Within r2SCAN, Sc3HfHgB7 in P-31m is found to have a calculated band gap of 0.00 eV.